rhombohedral Al5Mo in R-3c, stoichiometric crystal; PBEsol + transition-state theory with r2SCAN vibrations (remark: the same calculation in r2SCAN missed its lab check on diffusion in compounds; a lower path may exist); Arrhenius activation energy at 300 °C of the net-transport (not tracer) diffusivity of Al (in the basal plane) 1.38 eV; log10 of the net-transport (not tracer) diffusivity of Al in cm²/s at 100 °C (in the basal plane) -20.3; log10 of the net-transport (not tracer) diffusivity of Al in cm²/s at 300 °C (in the basal plane) -13.8; log10 of the net-transport (not tracer) diffusivity of Al in cm²/s at 400 °C (in the basal plane) -12.0
tetragonal vanadium trialuminide (Al3V) in I4/mmm, 0.2 at.% excess V, D022 structure; r2SCAN + transition-state theory with r2SCAN vibrations (remark: this method missed its lab check on diffusion in compounds; a lower path may exist); Arrhenius activation energy at 300 °C of the net-transport (not tracer) diffusivity of Al (in the basal plane) 2.41 eV; log10 of the net-transport (not tracer) diffusivity of Al in cm²/s at 100 °C (in the basal plane) -34.6; log10 of the net-transport (not tracer) diffusivity of Al in cm²/s at 300 °C (in the basal plane) -23.2; log10 of the net-transport (not tracer) diffusivity of Al in cm²/s at 400 °C (in the basal plane) -20.1; prefactor of the net-transport (not tracer) diffusivity of Al (in the basal plane) 0.01 cm²/s; activation volume of the net-transport (not tracer) diffusivity of Al (in the basal plane) 0.85 atomic volumes
trigonal Cu2Al3 in P-3m1, 0.2 at.% excess Al; PBEsol + transition-state theory with r2SCAN vibrations (remark: the same calculation in r2SCAN missed its lab check on diffusion in compounds; a lower path may exist); Arrhenius activation energy at 300 °C of the net-transport (not tracer) diffusivity of Al (along c) 1.20 eV; log10 of the net-transport (not tracer) diffusivity of Al in cm²/s at 100 °C (along c) -18.3; log10 of the net-transport (not tracer) diffusivity of Al in cm²/s at 300 °C (along c) -12.4; log10 of the net-transport (not tracer) diffusivity of Al in cm²/s at 400 °C (along c) -10.8
orthorhombic Al2Ti in Cmmm, 0.2 at.% excess Al, with the a axis shorter than b; RPBE + transition-state theory with r2SCAN vibrations (remark: the same calculation in r2SCAN missed its lab check on diffusion in compounds; a lower path may exist); Arrhenius activation energy at 300 °C of the net-transport (not tracer) diffusivity of Al (along c) 2.92 eV; log10 of the net-transport (not tracer) diffusivity of Al in cm²/s at 100 °C (along c) -40.0; log10 of the net-transport (not tracer) diffusivity of Al in cm²/s at 300 °C (along c) -26.2; log10 of the net-transport (not tracer) diffusivity of Al in cm²/s at 400 °C (along c) -22.4
tetragonal niobium trialuminide (Al3Nb) in I4/mmm, 0.2 at.% excess Al, D022 structure; PBEsol + transition-state theory with r2SCAN vibrations (remark: the same calculation in r2SCAN missed its lab check on diffusion in compounds; leaves out a mechanism that could be faster; a lower path may exist); Arrhenius activation energy at 300 °C of the net-transport (not tracer) diffusivity of Al (along c) 3.78 eV; log10 of the net-transport (not tracer) diffusivity of Al in cm²/s at 100 °C (along c) -50.7; log10 of the net-transport (not tracer) diffusivity of Al in cm²/s at 300 °C (along c) -32.9; log10 of the net-transport (not tracer) diffusivity of Al in cm²/s at 400 °C (along c) -28.0
Ru2Al3 in I4/mmm, 0.2 at.% excess Ru; RPBE + transition-state theory with r2SCAN vibrations (remark: the same calculation in r2SCAN missed its lab check on diffusion in compounds; uses lower magnetic states in which it wasn't relaxed; a lower path may exist); Arrhenius activation energy at 300 °C of the net-transport (not tracer) diffusivity of Al (in the basal plane) 1.71 eV; log10 of the net-transport (not tracer) diffusivity of Al in cm²/s at 100 °C (in the basal plane) -27.0; log10 of the net-transport (not tracer) diffusivity of Al in cm²/s at 300 °C (in the basal plane) -18.9; log10 of the net-transport (not tracer) diffusivity of Al in cm²/s at 400 °C (in the basal plane) -16.7
monoclinic CuAl in C2/m, stoichiometric crystal, cell with β = 125°; PBEsol + transition-state theory with r2SCAN vibrations (remark: the same calculation in r2SCAN missed its lab check on diffusion in compounds; leaves out a mechanism that could be faster; a lower path may exist); Arrhenius activation energy at 300 °C of the net-transport (not tracer) diffusivity of Al (along a) 1.93 eV; log10 of the net-transport (not tracer) diffusivity of Al in cm²/s at 100 °C (along a) -26.6; log10 of the net-transport (not tracer) diffusivity of Al in cm²/s at 300 °C (along a) -17.6; log10 of the net-transport (not tracer) diffusivity of Al in cm²/s at 400 °C (along a) -15.0
cubic PtAl in P213, 0.2 at.% excess Al; PBEsol + transition-state theory with r2SCAN vibrations (remark: the same calculation in r2SCAN missed its lab check on diffusion in compounds; a lower path may exist); Arrhenius activation energy at 300 °C of the net-transport (not tracer) diffusivity of Al 2.78 eV; log10 of the net-transport (not tracer) diffusivity of Al in cm²/s at 100 °C -42.6; log10 of the net-transport (not tracer) diffusivity of Al in cm²/s at 300 °C -29.5; log10 of the net-transport (not tracer) diffusivity of Al in cm²/s at 400 °C -25.9